Calculated properties

| formula | case | theory | remark | result |
|---|---|---|---|---|
| methyl-terminated amorphous SiO2 with residual OH (2.8 Si-CH3 and 1.4 OH per nm²), a model of SiOCH | reaction RuCpEt(CO)2 → Ru(C5H5)Et(CO)* + CO (RuCpEt(CO)2 = dicarbonyl(cyclopentadienyl)(ethyl)ruthenium) at a full inhibitor layer of bis(dimethylamino)dimethylsilane (bound by SiMe2(NMe2)2 + H* → SiC4H12N* + C2H7N; 0.7 per nm²), surface cell area 1.45 nm², p = 10 Pa | transition-state theory on rev-vdW-DF2//r²SCAN+rVV10 | not checked against measurements; from a constrained structure, not a true saddle; one patch of a glass that a learned potential made; the slab may have a lower form; with estimated vibrations | log10 of the net rate per site in s⁻¹ at 150 °C, for this reaction in the absence of competing ones -31.1; log10 of the net rate per site in s⁻¹ at 250 °C, for this reaction in the absence of competing ones -25.5; log10 of the net rate per site in s⁻¹ at 350 °C, for this reaction in the absence of competing ones -21.6 |
| bare W(110) | reaction EtSH → C2H5S* + H* (by C-H scission; EtSH = ethanethiol), 1.13 nm² cell, gas at 10 Pa | transition-state theory on rev-vdW-DF2//r²SCAN+rVV10 | this method missed its lab check on sticking probabilities; assumes that the H is carried off; with estimated vibrations | log10 of the net rate per site in s⁻¹ at 150 °C, for this reaction in the absence of competing ones 4.5; log10 of the net rate per site in s⁻¹ at 250 °C, for this reaction in the absence of competing ones 4.5; log10 of the net rate per site in s⁻¹ at 350 °C, for this reaction in the absence of competing ones 4.4; log10 of the net rate per site in s⁻¹ at 450 °C, for this reaction in the absence of competing ones 4.4 |
| amorphous Al2O3 with 7.2 OH per nm² | reaction Ru(tmm)(CO)3 → Ru(tmm)(CO)2* + CO (Ru(tmm)(CO)3 = tricarbonyl(trimethylenemethane)ruthenium) at a full inhibitor layer of (dimethylamino)trimethylsilane (bound by SiMe3(NMe2) + H* → SiC3H9* + C2H7N; 2.7 per nm²), 1.11 nm² cell, gas at 10 Pa | transition-state theory on rev-vdW-DF2//r²SCAN+rVV10 | not checked against measurements; a higher saddle may lie on the way; from a constrained structure, not a true saddle; one patch of a glass that a learned potential made; the slab has a lower form; with estimated vibrations | log10 of the net rate per site in s⁻¹ at 150 °C, for this reaction in the absence of competing ones -35.3; log10 of the net rate per site in s⁻¹ at 250 °C, for this reaction in the absence of competing ones -28.6; log10 of the net rate per site in s⁻¹ at 350 °C, for this reaction in the absence of competing ones -24.0 |
| amorphous Si3N4 with 4.3 NH2 and 4.3 NH per nm² | reaction N-H* + Ru(EtCp)2 → N-Ru(EtCp)* + EtCpH (Ru(EtCp)2 = bis(ethylcyclopentadienyl)ruthenium) at a full inhibitor layer of acetylacetone (enol) (bound by Hacac + NH2* → C5H7O2* + NH3; 3.4 per nm²), less one molecule per cell,, 1.16 nm² cell, gas at 10 Pa | transition-state theory on optB88-vdW//r²SCAN+rVV10 | not checked against measurements; its edge-sharing tetrahedra may be unusually reactive; one patch of a glass that a learned potential made; the slab has a lower form; with estimated vibrations | log10 of the net rate per site in s⁻¹ at 150 °C, for this reaction in the absence of competing ones -26.8; log10 of the net rate per site in s⁻¹ at 250 °C, for this reaction in the absence of competing ones -22.0; log10 of the net rate per site in s⁻¹ at 350 °C, for this reaction in the absence of competing ones -18.7 |